tetragonal HgCd2STe2 (space group I-4m2, tetragonal)
functional: r²SCAN
lattice parameter a: 4.501 Å
lattice parameter c: 18.81 Å
mass per unit volume: 6.212 g/cm^3
mean nearest-neighbor separation: 2.710 Å

tetragonal ordered Hg0.5Zn0.5Se (space group P-4m2, tetragonal), at 4.5 GPa
functional: r²SCAN
lattice parameter a: 4.065 Å
lattice parameter c: 5.880 Å
mass per unit volume: 7.246 g/cm^3
mean nearest-neighbor separation: 2.463 Å
minimum first-shell distance around Se: 2.414 Å
maximum first-shell Se–neighbour separation r_max: 2.609 Å